Calculated properties

| Formula | Symmetry | System | Method | Cutoff frequency for 50% of the phonon heat transport in 100 nm grains [cm-1] | Cutoff frequency for 90% of the phonon heat transport in 100 nm grains [cm-1] |
|---|---|---|---|---|---|
| hexagonal BCLi | P6$_3$/mmc, #194 | at T = 300 K | r²SCAN | 339 | 721 |
| GdNbO4 | P2/c | at 600 K | r²SCAN | 85 | 435 |
| cubic intermetallic TiRuIrGa | F$\bar{4}$3m, #216 | at T = 300 K | r²SCAN | 107 | 213 |
| rhombohedral calcium nickel fluoride (CaNiF$_6$) | R$\bar{3}$, #148 | at T = 300 K | r2SCAN+U | 46 | 243 |